ZnSe (F-43m) with Na on 3.12% of the Zn sites (6.9×10²⁰ cm⁻³), periodic array of neutral dopants, at the undoped r2SCAN lattice, no spin-orbit coupling by DFT-r2SCAN (remark: the same calculation in HSE06 missed its lab check) => calculated Δ(E_C − E_V) of the pristine host with the same density p of jellium-compensated holes 0.019 eV, absorption-edge blueshift for the pristine host with as many holes and a uniform compensating background 0.290 eV, hole optical mass in the jellium-doped pure host at equal carrier density 0.698 m0, ħω_p (unscreened, undoped host with jellium background, equal hole density) 1.16 eV
Ce-doped MgZnO₂ (Pmc2₁) with 3.12% of the Zn sites replaced by Ce (6.6×10²⁰ cm⁻³), ordered alloy, periodic array of neutral dopants, at the undoped r2SCAN lattice, no spin-orbit coupling by LAK on r²SCAN geometries (remark: the same calculation in HSE06 missed its lab check) => calculated change in E_g on adding as many electrons to the undoped host in jellium -0.004 eV, shift of the absorption edge to higher energy in the dopant-free host with the same number of extra electrons in jellium 0.742 eV, m*_e,opt of the undoped host at matched carrier density with jellium compensation 0.440 m0, unscreened Drude plasma energy with the dopants replaced by jellium at the same free-electron density 1.44 eV
Si3Ge (P-4m2) with Zn on 6.25% of the Ge sites (7.5×10²⁰ cm⁻³), ordered alloy, periodic array of neutral dopants, at the undoped r2SCAN lattice, no spin-orbit coupling by LAK on r²SCAN geometries (remark: the same calculation in HSE06 missed its lab check) => calculated Δ(E_C − E_V) of the pristine host with the same density p of jellium-compensated holes 0.030 eV, hole optical mass in the jellium-doped pure host at equal carrier density 0.391 m0, ħω_p (unscreened, undoped host with jellium background, equal hole density) 2.30 eV
Al-site-doped AlSb (F-43m) with 5.4×10²⁰ Be atoms per cm³ (3.12% of that sublattice), periodic array of neutral dopants, at the undoped r2SCAN+rVV10 lattice, no spin-orbit coupling by HSE06 on r²SCAN geometries (remark: this method missed its lab check) => calculated Δ(E_C − E_V) of the pristine host with the same density p of jellium-compensated holes 0.001 eV, hole optical mass in the jellium-doped pure host at equal carrier density 0.412 m0, ħω_p (unscreened, undoped host with jellium background, equal hole density) 1.34 eV